Computed values

According to PBEsol on rescaled r²SCAN geometries, an excess fluorine atom in a-Ru50Ta50 (one cell, deepest site, neighbors: Ta (2.09 Å), Ta (2.20 Å), Ta (2.30 Å), Ta (2.42 Å), ZPE excluded) (remark: not checked against measurements; a learned potential made the glass) has an energy of solution per solute atom at the most favorable site with respect to gas-phase F2 of -2.27 eV.

According to ωB97M-V//ωB97X-D3(BJ), the gas-phase dissociative ionization e⁻ + Ru(EtCp)(CO) → Ru(CO) + EtCp⁺ + 2 e⁻ (remark: not checked against measurements; a ground state's spin is unsure) has a thermochemical threshold at 0 K of 11.51 eV.

At the RPBE + harmonic transition-state theory on rescaled r²SCAN geometries and vibrations level, B migration by the interstitial mechanism in Rh [Fm-3m] (under 1 bar each of B2H6 and H2, as if the solution stayed dilute and no compound formed) (remark: the same calculation in r2SCAN missed its lab check on diffusivities; beyond the dilute limit, so only a formal value) shows a log10 permeability in atoms/(m·s) at 100 °C of 4.8, a log10 permeability in atoms/(m·s) at 400 °C of 14.8 and a log10 permeability in atoms/(m·s) at 800 °C of 19.6.

According to LAK on r²SCAN geometries, a Ga atom (bonded to 5 O at 1.85 to 2.03 Å) in non-crystalline In-Ga oxide of metal composition In:Ga = 1:5 (undefected host, quenched structure no. 1) (remark: such values missed their lab check; a learned potential made the glass) has a ⁷¹Ga quadrupole coupling constant (C_Q) of -17.9 MHz.

According to RPBE//rev-vdW-DF2, the dissociation of adsorbed N2H4 to adsorbed NH2NH and H on Ru(0001) with 2.5 preadsorbed acetylacetonate ligands per nm² (1.59 nm² cell, acac: acetylacetonate) (remark: not checked against measurements) has a ΔE of reaction with adsorbates at infinite separation of -0.57 eV.

According to scalar-relativistic PBE0, an isolated pair of neutral Cr and Zn atoms (lowest electronic state found, head-on collision, by centre-of-mass energy) (remark: not checked against measurements) has a distance of closest approach r0 at E = 1000 eV of 0.525 angstrom and a distance of closest approach r0 at E = 3000 eV of 0.3697 angstrom.

At the r²SCAN on r²SCAN+rVV10 geometries level, a Si atom (in C3H9Si; bonded to 3 C, and to O of the surface) of the adsorbed product of the step O-H* + SiMe3(NMe2) → O-SiMe3* + HNMe2 on (0001)-oriented hexagonal La2O3 with a hydroxylated surface carrying 10.0 OH sites per nm² (surface coverage 0.83 nm⁻²) (remark: one of several forms of this termination; the surface is metastable, as it has a lower form; the product may have lower forms) shows an initial-state Bader charge of Si (no core hole) of 2.91 e.

According to r²SCAN+rVV10, a free-standing (0001) film of 6 cation layers cut from wurtzite (P63mc) GaN (2×2 cell, with 3 × (OH⁻ added on the positive face and H⁺ added on the negative face) per 35 Å² cell) (remark: not checked against measurements) has a surface formation energy (mean of both faces, relative to the crystal and free H2O at 0 K) of 0.33 J/m^2, a total energy referenced to the bulk P63mc wurtzite crystal and isolated H2O molecules (T = 0 K) of 60.1 meV per cation and a total-energy change per pair of compensating surface charges, relative to the bare film, with H2O consumed (negative if favored) of -4.645 eV.

According to ωB97X-D3(BJ), gaseous ZnCl2(py)⁻ (doublet, anion of: dichloro(pyridine)zinc) has an energy of zero-point vibrations of 2.448 eV.

At the ωB97M-V//ωB97X-D3(BJ) level, the gas-phase dissociative ionization e⁻ + FeBr2(CO)4 → FeBr2(CO)3 + CO⁺ + 2 e⁻ (remark: not checked against measurements; a ground state's spin is unsure) shows a thermochemical threshold at 0 K of 14.92 eV.

According to PBEsol (partly with r²SCAN force constants) + T-matrix and Boltzmann transport, a Ru_Si center in 3C-silicon carbide (charge q = 0, n_def = 1×10²⁰ cm⁻³) (remark: the same calculation in r2SCAN missed its lab check; may not be converged in the phonon mesh; from a small supercell, whose images affect the defect strongly) has a κ_lat(200 K) of 276 W/m-K, a κ_lat(400 K) of 160 W/m-K and a κ_lat(600 K) of 114 W/m-K.

At the scalar-relativistic r²SCAN level, a two-atom system of uncharged Pd and W in free space (zero of energy at infinitely separated atoms, lowest electronic state obtained) (remark: not checked against measurements; lacks spin-orbit coupling, which matters here) shows an interaction potential at an internuclear distance of 1.1 Å of 144.1 eV, an interaction potential at an internuclear distance of 1.2 Å of 88.34 eV, an interaction potential at an internuclear distance of 1.3 Å of 53.96 eV, an interaction potential at an internuclear distance of 1.4 Å of 32.46 eV, an interaction potential at an internuclear distance of 1.5 Å of 19.11 eV and an interaction potential at an internuclear distance of 1.6 Å of 10.77 eV.

At the harmonic transition-state theory on optB88-vdW//rev-vdW-DF2 level, the reaction Mo((CH3)3CN)2Cl2* + SiH3* → Mo((CH3)3CN)2Cl* + SiH3Cl* on Mo(110) (remark: the same calculation in rev-vdW-DF2 missed its lab check on barriers; only an estimate, as no saddle converged) shows a log₁₀(k1/s⁻¹), forward step, per site with θ = 1 for each adsorbed reactant, T = 200 °C of 2.6, a log₁₀(k1/s⁻¹), forward step, per site with θ = 1 for each adsorbed reactant, T = 300 °C of 4.3, a log₁₀(k1/s⁻¹), forward step, per site with θ = 1 for each adsorbed reactant, T = 400 °C of 5.4 and a log₁₀(k_−1/s⁻¹), reverse step, per site with θ = 1 for each reacting adsorbate, T = 300 °C of 11.8.

According to hybrid DFT (HSE06), free-standing monolayer BiOCl has a calculated band gap of 3.77 eV.

According to HISS, vacant O site in amorphous In–Ga oxide (In:Ga = 2:1) (number of atoms: 180, sample index: 8) (remark: a learned potential made the glass; not checked against measurements) has a (+2/0) charge transition level below the conduction band minimum, between the most stable site of each charge state of -0.47 eV.

According to harmonic transition-state theory on rev-vdW-DF2, CH3CHCH2* → CH3CHCH* + H* on N/Ti-terminated TiN(100) (remark: this method missed its lab check on barriers) has a log10 of the forward rate constant in s⁻¹ at 200 °C of -1.3, a log10 of the forward rate constant in s⁻¹ at 300 °C of 1.1, a log10 of the forward rate constant in s⁻¹ at 400 °C of 2.9, a log₁₀(k_−1/s⁻¹), reverse step, per site with θ = 1 for each reacting adsorbate, T = 300 °C of 9.4 and a log10 γ at 300 °C, γ = reaction probability per gas-surface collision of -11.0.

At the r²SCAN+rVV10 level, the noncentrosymmetric orthorhombic Pca2₁ polymorph of ZrO2 ((101)-oriented film, ε = +2% (biaxial), monodomain, x1 along the long cell axis, x3 along P referenced to fluorite) (remark: not checked against measurements) shows an elastic stiffness constant C11 of 311 GPa, an elastic stiffness constant C22 of 385 GPa, an elastic stiffness constant C33 of 370 GPa, an elastic stiffness constant C23 of 116 GPa, an elastic stiffness constant C13 of 86 GPa and an elastic stiffness constant C12 of 104 GPa.

At the r²SCAN ΔSCF level, an O atom (neighbours Ga at 1.87 Å (which has 4 O), Ga at 1.91 Å (4 O), Zn at 2.00 Å (4 O), Zn at 2.38 Å (5 O)) in non-crystalline Ga-Zn oxide of metal composition Ga:Zn = 1:2 (undefected host, quenched structure no. 2) (remark: not checked against measurements; a learned potential made the glass) shows an O 1s BE shift vs. mean O BE of the defect-free film of 0.32 eV.

At the HSE06 ΔSCF on r²SCAN geometries level, an In atom (neighbours O at 2.06, 2.17, 2.20 and 2.44 Å; H at 1.75 Å; nearest metal Zn at 3.07 Å; 1.75 Å from the defect) at an O vacancy holding two H (charge 0; as two H on metals; the missing O was bonded to 1 In and 3 Zn; nearest metals Zn at 1.9 Å, Zn at 2.1 Å, In at 2.1 Å, Zn at 2.8 Å and Zn at 3.3 Å) in a-In–Ga–Zn–O with cation ratio In:Ga:Zn = 3:1:1 (remark: not checked against measurements; a learned potential made the glass) shows an In 3d BE shift vs. mean In BE of the defect-free film of 0.25 eV.

At the CCSD(T)//ωB97X-D3(BJ) level, the gas-phase ion-pair formation e⁻ + Si(O)HMe → Si(O)Me⁺ + H⁻ + e⁻ (remark: not checked against measurements) shows a thermochemical threshold at 0 K of 11.00 eV.

At the rev-vdW-DF2//r²SCAN+rVV10 level, adsorbed HBr on fluorinated monoclinic-phase HfO2(001) with a bridging F density of 7.6 nm⁻² (coverage 0.95 per nm², reacted: split into Br (on Hf) and H (on O), 1 Br-H bond opened) (remark: not checked against measurements; one of several forms of this termination; the surface is metastable, as it has a lower form; other products may be lower) shows an energy of reactive adsorption from the gas phase, negative for exothermic adsorption of -1.17 eV.

At the DFT (r2SCAN) level, Ir on Ti's site in TiAl3 [I4/mmm] (remark: not checked against measurements) shows an E_sol(Ir), μ_Ir = E_bulk(Ir), μ_Ti = E_bulk(Ti) of 0.13 eV.

At the DFT (PBEsol) level, a 5-atom Rh cluster on the bare α-MoO3(010) surface (lowest-lying isomer found, unreacted with the support) (remark: the same calculation in r2SCAN+rVV10 missed its lab check; an atom lies within the surface) shows an Eb/n relative to isolated adatoms (positive = attractive) of 0.58 eV, an adatom detachment energy (one atom, final state an isolated adatom) of 0.79 eV, an energy per atom relative to the bulk metal of 1.87 eV, an Eb/n relative to isolated gas-phase atoms (positive = bound) of 4.80 eV and a fragmentation energy into adsorbed clusters of 3 and 2 atoms of 1.01 eV.

At the harmonic transition-state theory on optB88-vdW//rev-vdW-DF2 level, CHCNCH* → CHCNC* + H* on Al/Ir-terminated IrAl(110) (remark: the same calculation in rev-vdW-DF2 missed its lab check on barriers) shows a log10 of the forward rate constant in s⁻¹ at 200 °C of 0.7, a log10 of the forward rate constant in s⁻¹ at 300 °C of 2.9, a log10 of the forward rate constant in s⁻¹ at 400 °C of 4.4 and a log₁₀(k_−1/s⁻¹), reverse step, per site with θ = 1 for each reacting adsorbate, T = 300 °C of 2.4.